rev-vdW-DF2//r2SCAN+rVV10 gives the reaction HCl(g) → HCl(surface, split or whole) on initially adsorbate-free 4H-SiC(11-20) bearing 14.9 adsorbed HCl per nm² (1.07 nm² supercell) (remark: r2SCAN+rVV10 missed its lab check on metals; a rebuilt layer, which a real surface needn't reach) a mean differential reaction energy over the range from zero to this coverage of -1.88 eV and an average reaction energy from 11.2 per nm² to this coverage of -0.52 eV.